Computed values

According to MS0, hexagonal AuAg$_5$ (space group P$\bar{6}$2m) (remark: doubtful: it includes the strain energy of another functional's geometry) has an E$_f$ of -0.02 eV per atom.